DFT results

clean InAs(110) surface, adsorbed product of the step MeOH → OMe* + H* (MeOH dissociates at a bond to H), surface coverage 0.64 nm⁻² | r²SCAN on r²SCAN+rVV10 geometries (remark: the product may have lower forms) | ΔE_vac (adsorbate-covered minus adsorbate-free surface): 0.02 eV